Computed values

Q: What does HSE06 give for the cesium sodium bismuth fluoride Cs2NaBiF6 [#225] (on the lattice of Cs2CuBiF6)?
A: The calculated lowest direct band-gap energy E_dir is 6.769 eV.

Q: What does HSE06 give for Sc2LuAlO6 [P-6m2] (+3% uniaxial strain along [0001])?
A: The calculated lowest direct band-gap energy E_dir is 5.190 eV.